Computed values

According to r2SCAN, a (114)-oriented scheelite-type potassium pertechnetate surface in I4₁/a has an E_surf of 0.23 J m-2. According to r2SCAN, a (0001)-oriented Zr₅HgPb₃ surface in P6₃/mcm has an E_surf of 1.37 J m-2. According to r2SCAN, the (110) surface of CaC2 in I4/mmm has an E_surf of 0.46 J m-2. According to r2SCAN, a (109)-oriented Fe₈Pt surface in I4/mmm has an E_surf of 2.36 J m-2. At the r2SCAN level, a (010)-oriented LiBH₃ surface in C2/m shows an E_surf of 0.21 J m-2. At the r2SCAN level, a (011̄)-oriented Hf₁₅SiO₃₂ surface in P1 shows an E_surf of 1.33 J m-2. According to r2SCAN, a (0001)-oriented SrNi₄O₈ surface in R3̄m has an E_surf of 0.83 J m-2. At the r2SCAN level, a (210)-oriented CuCdP surface in F4̄3m (remark: perhaps lowered by a distortion) shows an E_surf of 0.38 J m-2. At the r2SCAN level, a (100)-oriented La₃Au₃Bi₄ surface in I4̄3d shows an E_surf of 0.88 J m-2. At the r2SCAN+rVV10 level, a (101̄4)-oriented RbBiSe₂ surface in R3̄m shows an E_surf of 0.31 J m-2. According to r2SCAN, a (111)-oriented HfWTc₂ surface in Fm3̄m has an E_surf of 3.26 J m-2. At the r2SCAN level, a (061)-oriented Sc₂Ni₃Ge₅ surface in Cmc2₁ (treated as non-magnetic) (remark: perhaps lowered by a distortion) shows an E_surf of 1.13 J m-2.